First-principles data

ZrTaW (Imma, #74) by EAM (force field) -> cell volume per atom 19.6 Å³ per atom
Ga2AlInSb4 (Pmm2), 1 + 1 superlattice by PBE -> cell volume per atom 31.7 Å³ per atom